Calculated properties

Crystal & Symmetry & System & Theory & Result \\
\hline
ordered Ba$_{0.5}$Sr$_{0.5}$ZrO$_{3}$ & No. 38 & +1% [001] uniaxial strain & PBEsol & first-shell Sr bond distance (max.) 3.296 Å; avg. transverse strain ε$_{T}$ -0.262 % \\
ordered Ba$_{0.5}$Sr$_{0.5}$RuO$_{3}$ & No. 38 & -1.2% (001) biaxial strain & PBEsol & first-shell Sr bond distance (max.) 2.573 Å; relative change in the (001) interplanar spacing 1.224 % \\
ordered Ba$_{0.5}$Sr$_{0.5}$TiO$_{3}$ & No. 38 & P = 2 GPa & PBEsol & first-shell Sr bond distance (max.) 2.866 Å; volume strain ε$_{V}$ -1.317 % \\
Sr$_{2}$PdO$_{3}$ & No. 71 & +1.2% (001) biaxial strain & PBE & first-shell Sr bond distance (max.) 2.736 Å; relative change in the (001) interplanar spacing -0.541 % \\
Sr2HfRuO6 & #12 & +2% isotropic strain within the (001) plane & PBE & first-shell Sr bond distance (max.) 3.114 Å; relative change in the (001) interplanar spacing -1.758 % \\